With PBEsol, we obtain for the (001) facet of IrNiO₄ (iridium nickel oxide) (P2/c) (10.0 Å film) an electronic density of states near the Fermi level (within about 0.2 eV) of 0.682 states/eV per atom, a DOS spin polarization near EF of -7.30 % and a highest spin moment of any atom of 0.346 μB.
With PBEsol, we obtain for the (010) surface of Hf2PtGe2 (C2/m) (8.1 Å film) an electronic density of states near the Fermi level (within about 0.2 eV) of 0.731 states/eV per atom.
Calculations on the (100) facet of Ni₆SbTe₂ (I4mm) (5.6 Å film) with PBEsol yield an electronic density of states near the Fermi level (within about 0.2 eV) of 0.967 states/eV per atom.
With LDA, we obtain for the (101) facet of intermetallic Zr₅AlPb₂ (I4/mcm) (12.3 Å film) an electronic density of states near the Fermi level (within about 0.2 eV) of 1.080 states/eV per atom.